DFT results

| Crystal | Symmetry | Method | Volume [Å3/atom] |
|---|---|---|---|
| BaMg2O7Sn2 | I4/mmm | DFT-r2SCAN | 12.3 |